Computed values

Boltzmann equation in PET-OMat, on a structure that the potential relaxed and DFT didn't predicts that KMn2FeO6 [C2/m] (temperature: 300) (remark: without scattering by spins) has an average lattice thermal conductivity at 300 K from the Boltzmann transport equation with a machine-learned potential of 19.95 W/(m·K), a κph at 300 K along the most thermally conductive direction, from the BTE using a machine learning potential (MLP) of 30.80 W/(m·K), a LTC in the most thermally resistive direction at 300 K from the phonon Boltzmann equation with MLIP force constants of 1.70 W/(m·K), a lattice thermal conductivity anisotropy ratio κ_max/κ_min at 300 K (BTE, machine-learned potential) of 18.15, an isotopically pure mean κL at 300 K (MLIP, BTE) of 20.08 W/(m·K) and a BTE-calculated a-axis lattice thermal conductivity κL at T = 300 K using a machine learning potential (MLP) of 30.79 W/(m·K).

Boltzmann equation in PET-MAD, on a structure that the potential relaxed and DFT didn't predicts that BaLa2ZnO5 [I4/mcm] (temperature: 300) has an average lattice thermal conductivity at 300 K from the Boltzmann transport equation with a machine-learned potential of 2.48 W/(m·K), a κph at 300 K along the most thermally conductive direction, from the BTE using a machine learning potential (MLP) of 2.69 W/(m·K), a LTC in the most thermally resistive direction at 300 K from the phonon Boltzmann equation with MLIP force constants of 2.38 W/(m·K), a lattice thermal conductivity anisotropy ratio κ_max/κ_min at 300 K (BTE, machine-learned potential) of 1.13, an isotopically pure mean κL at 300 K (MLIP, BTE) of 2.49 W/(m·K) and a MLIP-BTE average phonon linewidth normalized by frequency at 300 K of 3.52 %.

Boltzmann equation in PET-MAD, on a structure that the potential relaxed and DFT didn't gives Cs2HfO3 [Cmcm] (temperature: 300) an average lattice thermal conductivity at 300 K from the Boltzmann transport equation with a machine-learned potential of 1.40 W/(m·K), a κph at 300 K along the most thermally conductive direction, from the BTE using a machine learning potential (MLP) of 2.66 W/(m·K), a LTC in the most thermally resistive direction at 300 K from the phonon Boltzmann equation with MLIP force constants of 0.74 W/(m·K), a lattice thermal conductivity anisotropy ratio κ_max/κ_min at 300 K (BTE, machine-learned potential) of 3.59, an isotopically pure mean κL at 300 K (MLIP, BTE) of 1.41 W/(m·K) and a MLIP-BTE average phonon linewidth normalized by frequency at 300 K of 5.00 %.

Boltzmann equation in PET-OMat, on a structure that the potential relaxed and DFT didn't gives BaCr2VO6 [Cmc21] (temperature: 300) (remark: without scattering by spins) an average lattice thermal conductivity at 300 K from the Boltzmann transport equation with a machine-learned potential of 6.31 W/(m·K), a κph at 300 K along the most thermally conductive direction, from the BTE using a machine learning potential (MLP) of 8.62 W/(m·K), a LTC in the most thermally resistive direction at 300 K from the phonon Boltzmann equation with MLIP force constants of 2.69 W/(m·K), a lattice thermal conductivity anisotropy ratio κ_max/κ_min at 300 K (BTE, machine-learned potential) of 3.21, an isotopically pure mean κL at 300 K (MLIP, BTE) of 6.35 W/(m·K) and a BTE-calculated a-axis lattice thermal conductivity κL at T = 300 K using a machine learning potential (MLP) of 8.62 W/(m·K).

Boltzmann equation in PET-MAD, on a structure that the potential relaxed and DFT didn't predicts that CsLaNi3Hf2Te6 [P31m] (temperature: 300) has an average lattice thermal conductivity at 300 K from the Boltzmann transport equation with a machine-learned potential of 0.54 W/(m·K), a κph at 300 K along the most thermally conductive direction, from the BTE using a machine learning potential (MLP) of 0.77 W/(m·K), a LTC in the most thermally resistive direction at 300 K from the phonon Boltzmann equation with MLIP force constants of 0.08 W/(m·K), a lattice thermal conductivity anisotropy ratio κ_max/κ_min at 300 K (BTE, machine-learned potential) of 9.52, an isotopically pure mean κL at 300 K (MLIP, BTE) of 0.54 W/(m·K) and a MLIP-BTE average phonon linewidth normalized by frequency at 300 K of 3.31 %.

Boltzmann equation in PET-MAD, on a structure that the potential relaxed and DFT didn't predicts that In6MoO12 [R-3] (temperature: 300) has an average lattice thermal conductivity at 300 K from the Boltzmann transport equation with a machine-learned potential of 1.89 W/(m·K), a κph at 300 K along the most thermally conductive direction, from the BTE using a machine learning potential (MLP) of 2.37 W/(m·K), a LTC in the most thermally resistive direction at 300 K from the phonon Boltzmann equation with MLIP force constants of 1.65 W/(m·K), a lattice thermal conductivity anisotropy ratio κ_max/κ_min at 300 K (BTE, machine-learned potential) of 1.44, an isotopically pure mean κL at 300 K (MLIP, BTE) of 1.89 W/(m·K) and a MLIP-BTE average phonon linewidth normalized by frequency at 300 K of 6.90 %.

Boltzmann equation in PET-MAD, on a structure that the potential relaxed and DFT didn't gives CaZnNI [Pbca] (temperature: 300) an average lattice thermal conductivity at 300 K from the Boltzmann transport equation with a machine-learned potential of 0.87 W/(m·K), a κph at 300 K along the most thermally conductive direction, from the BTE using a machine learning potential (MLP) of 1.31 W/(m·K), a LTC in the most thermally resistive direction at 300 K from the phonon Boltzmann equation with MLIP force constants of 0.56 W/(m·K), a lattice thermal conductivity anisotropy ratio κ_max/κ_min at 300 K (BTE, machine-learned potential) of 2.36, an isotopically pure mean κL at 300 K (MLIP, BTE) of 0.89 W/(m·K) and a MLIP-BTE average phonon linewidth normalized by frequency at 300 K of 4.79 %.

Boltzmann equation in PET-MAD, on a structure that the potential relaxed and DFT didn't gives GeNb2TeO10 [P1] (temperature: 300) an average lattice thermal conductivity at 300 K from the Boltzmann transport equation with a machine-learned potential of 9.55 W/(m·K), a κph at 300 K along the most thermally conductive direction, from the BTE using a machine learning potential (MLP) of 12.47 W/(m·K), a LTC in the most thermally resistive direction at 300 K from the phonon Boltzmann equation with MLIP force constants of 6.80 W/(m·K), a lattice thermal conductivity anisotropy ratio κ_max/κ_min at 300 K (BTE, machine-learned potential) of 1.83, an isotopically pure mean κL at 300 K (MLIP, BTE) of 9.61 W/(m·K) and a MLIP-BTE average phonon linewidth normalized by frequency at 300 K of 1.40 %.